Simulation summary

silicon contacted by amorphous Ti0.50Si0.50 (wide sample 6) with B in place of Si at site 5 of plane 3 (4 neighboring Si atoms) by HSE06 + spin-orbit coupling → segregation energy from the bulk -0.88 eV, shift of the electron barrier 0.285 eV
P for Si in plane 5 (site 8, with 4 Si as neighbours) at a contact of amorphous Ti0.50Si0.50 on Si, wide sample 1 by HSE06 + spin-orbit coupling → segregation energy from the bulk -0.3 eV, shift of the electron barrier -0.445 eV
Sn for Si in plane 2 (site 2, with 4 Si as neighbours) at a contact of amorphous Ti0.33Si0.67 on Si, sample 4 by HSE06 (VASP, unrelaxed, spin orbit: False) → segregation energy from the bulk -0.04 eV, shift of the electron barrier -0.011 eV
sample 4 of the Si0.5Ge0.5/amorphous Ti0.50(Si,Ge)0.50 junction with Si replaced by P at site 1 of plane 1 (neighbour shell of 2 Ti, 1 Ge and 3 Si) by r²SCAN (our DFT code, on VASP's structure) → segregation energy from the bulk -0.83 eV, shift of the electron barrier -0.063 eV
substitutional Sb on Si site 4 of plane 3, with 4 Si nearest neighbors, in sample 14 of an amorphous Ti0.50Si0.50 contact to Si by PET-MAD (a learned potential, unrelaxed) → segregation energy from the bulk -0.31 eV
sample 18 of the Si0.5Ge0.5/amorphous Ti0.50(Si,Ge)0.50 junction with Si replaced by B at site 1 of plane 1 (neighbour shell of 1 Ti, 1 Ge and 3 Si) by HSE06 + spin-orbit coupling → segregation energy from the bulk -0.86 eV, shift of the electron barrier 0.186 eV
Se substituting for Si in atomic plane 4 of the interface between amorphous Ti0.50(Si,Ge)0.50 and Si0.5Ge0.5 (site 2, coordinated by 2 Ge and 2 Si, sample 13) by r²SCAN (VASP, unrelaxed, k points: 4) → segregation energy from the bulk -1.03 eV, shift of the electron barrier -0.630 eV
substitutional As on Si site 4 of plane 4, with 4 Si nearest neighbors, in sample 14 of an amorphous Ti0.50Si0.50 contact to Si by HSE06 (VASP, unrelaxed, k points: 2) → segregation energy from the bulk -0.31 eV, shift of the electron barrier -0.610 eV